formula  symmetry  theory  heat of formation [eV atom⁻¹]
ErZnAl  #194  r2SCAN  -0.5